Computed values

r²SCAN+rVV10, without spin-orbit coupling, averaged at 300 K, over all directions gives CoY3O6 (Cmc21) a mean hole mass of 31.23 mₑ. r²SCAN+rVV10, without spin-orbit coupling, averaged at 300 K, over all directions gives Hf2Ba3O7 (I4/mmm) a mean hole mass of 2.46 mₑ. r²SCAN, averaged at 300 K, over all directions gives ZrSrN2 (R-3m) a mean hole mass of 0.55 mₑ. r²SCAN+rVV10, without spin-orbit coupling, averaged at 300 K, over all directions gives ordered Hg0.2Zn0.8S (R3m) a mean hole mass of 1.31 mₑ. r²SCAN, averaged at 300 K, over all directions gives tetragonal GaAgS2 a mean hole mass of 1.02 mₑ. r²SCAN+rVV10, averaged at 300 K gives Ga2Si2O7 (C2/c) a mean hole mass of 6.04 mₑ. r²SCAN+rVV10, averaged at 300 K gives Si3As4 (P-43m) a mean hole mass of 0.36 mₑ. r²SCAN, averaged at 300 K, over all directions predicts that BeZnSi2N4 (Pc) has a mean hole mass of 1.46 mₑ.